DFT results

Compound, Space group, Case, Functional, Remark, Substitution energy E_sub [eV]
TaWS2Se2, P-6m2, "Nb substituting for Ta, 1 in 4", PET-MAD-S 1.6 (machine-learned potential), doubtful: it includes the strain energy of another functional's geometry, -0.04